DFT results

Crystal	Space group	System	experimental value	Method	Remark	Result
KAsF6	R-3	-	-	DFT (r2SCAN)	-	electronic dielectric permittivity εel (r2SCAN meta-GGA) 1.97
ZnAl2SnAs4	I-4	-	-	r2SCAN+rVV10	-	enthalpy of formation -0.42 eV per atom
B2 CoSi	-	(1 1 0)-oriented surface	CoSi (P213): work function 4.87 eV (polycrystal)	DFT (r2SCAN)	-	vacuum work function 4.86 eV
ordered BeGeAs0.5P1.5	Pc	-	-	DFT (r2SCAN)	-	compression modulus 86 GPa
PbLa2Sb2Te3	P4/nmm	-	-	r2SCAN+rVV10	-	enthalpy of formation -1.23 eV per atom
Ba35GdSnGe15O4	Pm	-	-	hybrid DFT (HSE06)	-	calculated band gap Eg 0.00 eV
TiReC2	P63/mmc	-	-	DFT (r2SCAN)	-	net magnetic moment μ 0.00 μ_B/atom
LiBiTeSe	R3m	(11-20) surface	-	r2SCAN+rVV10	-	surface energy 0.57 J m-2
Be2GaSi2N5	Cc	(0 1 0)-oriented surface	-	DFT (r2SCAN)	-	VBM depth below vacuum 5.98 eV
Ge	Cmmm	-	-	r2SCAN+rVV10	-	enthalpy of formation 0.09 eV per atom
CoGeO4	Cmmm	(3 1 0)-oriented surface	-	DFT (r2SCAN)	-	surface energy 1.03 J m-2
YbPtInGa	Cmc21	(0 1 0)-oriented surface	-	DFT (r2SCAN)	on (010), next to Ga, In and Yb	E_ads(dissociated H2, adjacent fragments, r2SCAN) -0.42 eV